Calculated properties

Q: What does r²SCAN on HSE06 geometries give for a C–N defect pair (C(O)–N(O)) in monoclinic HfO2 (charge 0, spin 1/2, on the O site with 4 Hf at a mean 2.20 Å and the O site with 3 Hf at a mean 2.08 Å, about C1 symmetry, nucleus: Hf with 6 O at 2.07 to 2.19 Å and 1 N at 2.35 Å, 2.99 Å from the atom with the most spin) (remark: this charge is never the stable one)?
A: The net spin within the atom's Voronoi cell is 0.028 electrons.

Q: What does DD-PBE0 on HSE06 geometries give for P on Si's site next to interstitial H in Si2N2O (space group Cmc21) (charge -1, spin 1/2, about C1 symmetry, nucleus: Si with 1 O at 1.62 Å and 3 N at 1.72 to 1.73 Å, 2.74 Å from the atom with the most spin) (remark: this charge is never the stable one)?
A: The net spin within the atom's Voronoi cell is 0.005 electrons.

Q: What does PBEsol on HSE06 geometries give for N on C's site next to P on C's site in 4H-SiC (space group P63mc) (4H polytype, charge +1, spin 1/2, on the hexagonal site of C and the hexagonal site of C, about C1 symmetry, nucleus: C with 4 Si at 1.87 to 1.89 Å, 3.26 Å from the atom with the most spin) (remark: sensitive to the k-mesh)?
A: The net spin within the atom's Voronoi cell is 0.027 electrons.

Task: estimate the DD-PBE0 on HSE06 geometries result for B on Si's site next to In on Si's site in diamond cubic Si (space group Fd-3m) (charge -1, spin 1/2, about C3v symmetry, nucleus: Si with 4 Si at 2.35 to 2.36 Å, 6.25 Å from the atom with the most spin, mean of 3 alike).
Answer: net spin within the atom's Voronoi cell 0.019 electrons

Task: estimate the DD-PBE0 on HSE06 geometries result for F in an interstitial position in zinc-blende Si0.5Ge0.5 (space group F-43m, cubic) (an ordered alloy, charge 0, spin 1/2, about Cs symmetry, nucleus: Ge with 4 Si at 2.38 to 2.41 Å, 3.26 Å from the atom with the most spin) (remark: this charge is never the stable one).
Answer: net spin within the atom's Voronoi cell 0.017 electrons

Task: estimate the DD-PBE0 on HSE06 geometries result for a C–H defect pair (C(Si)–H(i)) in β-Si3N4 (charge 0, spin 1/2, about Cs symmetry, nucleus: Si with 4 N at 1.72 to 1.77 Å, 2.72 Å from the atom with the most spin, mean of 2 alike) (remark: this charge is never the stable one).
Answer: net spin within the atom's Voronoi cell 0.009 electrons

Q: What does HSE06 give for Si on Al's site next to a vacancy of O in alpha-Al2O3 (space group R-3c) (charge -2, spin 1/2, about C1 symmetry, nucleus: Si with 1 O at 1.90 Å, part of the defect and with the most spin)?
A: The net spin within the atom's Voronoi cell is 0.585 electrons, the atomic s spin population ρ_s (PAW sphere) is 0.086 electrons and the spin-up minus spin-down p occupation in the atom's PAW sphere is 0.225 electrons.

Q: What does DD-PBE0 on HSE06 geometries give for C on O's site next to C on O's site in alpha-quartz SiO2 (space group P3221) (charge -1, spin 1/2, about C1 symmetry, nucleus: Si with 3 O at 1.62 to 1.64 Å and 1 C at 1.80 Å, 1.8 Å from the atom with the most spin)?
A: The net spin within the atom's Voronoi cell is 0.025 electrons.